Simulation summary

antipolar orthorhombic (Pbca) Hf0.5Zr0.5O2 with Ca on 3.12% of the cation sites and compensating vacancies on 1.56% of the O sites, clamped to the polar phase's (001) plane at +3% biaxial strain, in its own lowest orientation, one quasi-random Zr16Hf15CaO63 cell
functional: r2SCAN+rVV10
cell volume per cation: 34.48 Å³
average in-plane stress (positive = tensile, negative = compressive): 9.9 GPa

Mo(110) (clean surface), surface Mo atom (bonded to 10 Mo, and to Cl and Ti of the adsorbate; 0.1 Å below the adsorbate-free surface's top heavy atom; one of 2 alike) beside intact adsorbed TiCl4, at a coverage of 0.89/nm²
functional: r2SCAN on r2SCAN+rVV10 geometries
remark: partly dissociated, with a bond stretched by over 18%; at best metastable, as a reacted form is lower
ground-state Bader charge of Mo: 0.02 e
Q_Bader of Mo (final state, incl. core-hole charge): -0.42 e

gaseous CF3COMe⁻, doublet, anion of: 1,1,1-trifluoroacetone
functional: ωB97X-D3(BJ)
shortest distance between bonded carbon and hydrogen atoms: 1.094 Å
maximum C–H bond length: 1.105 Å
r_min(C–C bond): 1.477 Å
longest C–C bond: 1.515 Å
length of the C–O bond: 1.288 Å
shortest distance between bonded carbon and fluorine atoms: 1.356 Å

zinc-blende cadmium monosulfide, Na replacing Cd (NaCd)
functional: r2SCAN with HSE06 band edges + a polaron self-interaction correction
remark: may be too deep; a charge may not be stable; this method missed its lab check
E(0/1-) - E_VBM: 0.41 eV
E_CBM - E(0/1-): 1.70 eV
experiment: CdS (P63mc): defect level above the valence band = 169 meV (for Na, acceptor, cation site), defect level above the valence band = 169 meV (for Na, acceptor, Cd site)

diamond cubic Si (Fd-3m), Sn on Si's site next to interstitial C, charge -1, spin 1/2, about Cs symmetry, nucleus: Si with 1 C at 1.76 Å and 2 Si at 2.29 Å, with the most spin
functional: r2SCAN on HSE06 geometries
remark: probably depends on the cell's size; the isotropic part lacks core polarization
isotropic hyperfine constant a(²⁹Si): -161 MHz
axial spin-dipolar term b of the ²⁹Si A-tensor (A∥ = a_iso + 2b): -35.1 MHz

zinc-blende-type AlN alloyed with Ca and Ta at cation fractions of 16.7% and 8.33%, respectively, zero pressure, one Al36Ca8Ta4N48 SQS
functional: r2SCAN+rVV10
effective coordination number around Al: 3.9
mean bond length of aluminum atoms: 1.903 Å
effective coordination number around Ta: 4.1
mean bond length of tantalum atoms: 1.962 Å
effective coordination number around Ca: 3.8
mean bond length of calcium atoms: 2.278 Å

MoO2Br2* on the Mo/N-terminated β-Mo2N(001) surface
functional: detailed balance with unit sticking on RPBE//rev-vdW-DF2
remark: the same calculation in rev-vdW-DF2 missed its lab check on binding energies
log10(k_des/s⁻¹) at 200 °C: -18.9
log10(k_des/s⁻¹) at 300 °C: -12.3
log10(k_des/s⁻¹) at 400 °C: -7.8

B and Lu co-doped wurtzite AlN (8.33% and 8.33% of cation sites, respectively), fully relaxed, single Al40B4Lu4N48 SQS, single domain
functional: r2SCAN+rVV10
remark: not checked against measurements
piezoelectric stress constant e33: 1.60 C/m2
piezoelectric stress constant e31: -0.50 C/m2
piezoelectric stress constant e15: -0.28 C/m2
substrate-clamped piezoelectric coefficient (e31,f): -1.08 C/m2